Calculated properties

With DFT (r2SCAN), we obtain for Mn3CoP2 (Pmc21) a bare plasma frequency ωpl of 0.41 eV, a root-mean-square Fermi velocity of 1.16 ×10⁵ m/s, an interconnect figure of merit ρλ of 367 ×10⁻¹⁶ Ω m², a minimum plasma frequency of 0.31 eV, a largest intraband plasma frequency of 0.51 eV and a resistivity × MFP along the best axis of 242 ×10⁻¹⁶ Ω m².
With r2SCAN with spin–orbit coupling, we obtain for AlAuS₂ (Cc, #9) a valence-band spin-splitting energy of 18 meV, a spin-splitting parameter α of the valence band of 0.36 eV Å, a CB spin splitting of 38 meV and a conduction-band spin-splitting coefficient α of 0.87 eV Å.
Calculations on InPtRhLa (P6̄m2, #187) with DFT (r2SCAN) yield a (ρλ)_max (worst transport axis) of 22.4 ×10⁻¹⁶ Ω m².
Calculations on Ga₃Pd₂RhHf₃ (P6̄, #174) with DFT (r2SCAN) yield a number of 5d electrons per hafnium atom in filled states of 2.9, a band center ε_5d − EF of occupied Hf states of -2.77 eV, a number of 4d electrons per rhodium atom in filled states of 8.2, a band center ε_4d − EF of occupied Rh states of -3.34 eV, a number of 4d electrons per palladium atom in filled states of 9.1 and a band center ε_4d − EF of occupied Pd states of -4.12 eV.